Computed values

- AlN, antimony-for-nitrogen substitution, charge +2, spin 1, about Cs symmetry, nucleus: Al with 3 N at 1.83 to 1.86 Å and 1 Sb at 2.48 Å, 2.48 Å from the atom with the most spin, mean of 2 alike: r²SCAN on HSE06 geometries (remark: the isotropic part lacks core polarization) a<sub>iso</sub>(²⁷Al) 2.22 MHz, ²⁷Al anisotropic hyperfine constant b (A∥ = a + 2b) 5.54 MHz
- α-Al2O3 (space group R-3c), Os on Al's site, charge +2, spin 3/2, about C3 symmetry, nucleus: Al with 6 O at 1.82 to 2.03 Å, 3.6 Å from the atom with the most spin, mean of 3 alike: PBEsol on HSE06 geometries (remark: the isotropic part lacks core polarization) a<sub>iso</sub>(²⁷Al) 3.32 MHz, ²⁷Al anisotropic hyperfine constant b (A∥ = a + 2b) 0.74 MHz